Computed values

Compound; Functional; Remark; Thermochemical threshold at 0 K [eV]
gas-phase OH⁺ formation via e⁻ + SiH(OH)2 → SiH(OH) + OH⁺ + 2e⁻; ωB97M-V//ωB97X-D3(BJ); not checked against measurements; 16.77
gas-phase dissociative ionization e⁻ + TaCl4(OEt) → TaCl3(OEt) + Cl⁺ + 2 e⁻; B2GP-PLYP-D3(BJ)//ωB97X-D3(BJ); not checked against measurements; 16.90
gas-phase dissociative ionization e⁻ + IrCp(OH2) → Ir(OH2)⁺ + Cp + 2 e⁻; PBE0-D3(BJ)//ωB97X-D3(BJ); "not checked against measurements; includes a large, rough spin-orbit shift; a ground state's spin is unsure"; 10.76
OH⁻ + Ta DEA channel of gaseous Ta(OH); r²SCAN-D4//ωB97X-D3(BJ); "not checked against measurements; includes a large, rough spin-orbit shift; an atom's spin-orbit lowering may be too small"; 3.15